{"compound": "zinc blende BAs", "system": "chromium replacing boron, charge state 0, 3 unpaired spins", "method": "PBEsol", "remark": "from a small supercell, whose images affect the defect strongly; rough, as an atom is too loosely held to be harmonic", "on-site force constant of Cr along the softest direction [eV/Å²]": 14.4, "on-site force constant of Cr along the intermediate principal axis [eV/Å²]": 14.4, "Cr self-force constant along the stiffest principal axis [eV/Å²]": 19.6}